DFT results

When an O atom (bonded to 1 In, 1 Ga and 1 Zn at 1.85 to 2.14 Å) in amorphous InGaZnO₄ with a low mass density of 5.53 g cm⁻³ (defect-free, melt-quenched sample 3) is calculated with LAK on r²SCAN geometries (remark: such values missed their lab check; a learned potential made the glass), the quadrupole coupling C_Q of ¹⁷O is 4.90 MHz.
When gaseous Nb(OH)4 (name: tetrahydroxoniobium) is calculated with r²SCAN-D4//ωB97X-D3(BJ) (remark: not checked against measurements), the vertical ionization energy is 6.69 eV, the adiabatic ionization energy is 5.69 eV, the adiabatic electron affinity is 0.26 eV and the anion vertical detachment energy is 0.94 eV.
We ran hybrid DFT (HSE06) on an As atom occupying an O lattice site in monoclinic hafnia (charge +2, spin 1/2, on the O site with 3 Hf at a mean 2.08 Å, about C1 symmetry, nucleus: Hf with 6 O at 2.04 to 2.19 Å and 1 As at 2.56 Å, 2.56 Å from the atom with the most spin) (remark: this charge is never the stable one) and found that its net spin on the atom (in its Voronoi cell) is 0.052 electrons, its net s spin on the atom (in its PAW sphere) is 0.001 electrons, its net p spin on the atom (in its PAW sphere) is 0.002 electrons and its net d spin on the atom (in its PAW sphere) is 0.036 electrons.
We ran PBE0-D3(BJ)//ωB97X-D3(BJ) on the gas-phase dissociative electron attachment e⁻ + Ta(NEt)F3 → TaF3⁻ + NEt (remark: not checked against measurements) and found that its thermochemical threshold energy at 0 K is 5.05 eV.
When the surface reaction SiH₃N(CH₃)₂(a) → SiH₂N(CH₃)₂(a) + H(a) on the Si termination of CoSi₂(111) in the presence of 16.1 preadsorbed Si atoms per nm² (in-plane cell area 1.12 nm²) is calculated with optB88-vdW//rev-vdW-DF2 (remark: the same calculation in rev-vdW-DF2 missed its lab check on clean surfaces' barriers; the clean surface was searched harder than the layer; the clean surface's value is doubtful; it binds differently on the clean surface), the energy of the transition state less that on the clean surface, both relative to the gas is 0.25 eV.
We ran HSE06 on r²SCAN geometries on an In atom (bonded to 5 O; 3.22 Å from the defect) at interstitial H (charge -1; as a hydroxyl; nearest metals In at 2.6 Å, In at 2.7 Å, In at 3.0 Å, Zn at 3.0 Å and In at 3.2 Å) in a-InGaZnO (In:Ga:Zn = 4:2:3) (remark: such values missed their lab check, which had only other elements; a learned potential made the glass; metals trap two of the electrons, and in HSE06 such forms are almost never as stable as charge +1) and found that its quadrupole coupling C_Q of ¹¹⁵In is -179 MHz.
When bulk Si (Fd-3m) containing In_Si defects at a site fraction of 0.463% (2.3×10²⁰ cm⁻³) (neutral dopants on a regular lattice, r2SCAN cell of the dopant-free crystal, SOC off) is calculated with LAK on r²SCAN geometries (remark: the same calculation in HSE06 missed its lab check; the mass is rough, as the band is strongly mixed), the optical effective mass of the holes is 0.406 m_e and the unscreened plasma energy is 0.883 eV.
We ran r²SCAN-D4//PBE0-D3(BJ) on the gas-phase reaction Ge(NMe2)2(OH)2 → Ge(NMe2)(OH)2 + NMe2 (remark: not checked against measurements) and found that its bond dissociation enthalpy at 298 K is 264.3 kJ/mol.
We ran r²SCAN+rVV10 on the reaction H2 → H* + H* (dissociative adsorption) on bare W(110) (1.13 nm² cell) (remark: this method missed its lab check on barriers) and found that its activation barrier (from the adsorbed state) is 0.04 eV, its transition-state energy (relative to the separated reactants) is -0.53 eV and its reverse barrier is 1.22 eV.
When ZrO₂, tetragonal, S.G. P42/nmc, 6.25% of cation sites occupied by Ti (Zr₃₀Ti₂O₆₄ SQS supercell, one configuration, matched to the polar phase's (111) plane at +2% biaxial strain, own lowest-energy orientation) is calculated with r²SCAN+rVV10, the mean Bader charge of Ti is 2.35 e, the mean Bader charge of Zr is 2.69 e and the mean Bader charge of O is -1.34 e.
We ran DD-RSH-CAM on a Nb atom occupying a B lattice site in hexagonal boron nitride and found that its distance from the Nb atom to its nearest neighbour, N (charge -1) is 1.98 Å, its displacement of the Nb atom from the lattice site (charge -1) is 1.28 Å, its distance from the Nb atom to its nearest neighbour, N (charge -2) is 2.03 Å and its displacement of the Nb atom from the lattice site (charge -2) is 1.39 Å.
When Sn on Ga's site next to a vacancy of N in wurtzite GaN (P63mc) (net spin 1 μB at charge +1 and 0 μB at charge 0) is calculated with r²SCAN + one-dimensional multiphonon theory with HSE06 coupling (remark: other routes probably dominate; such values missed their lab check badly, and real capture can be far faster), the direct multiphonon capture cross-section at 300 K (hole capture at charge 0) is 1.5e-21 cm².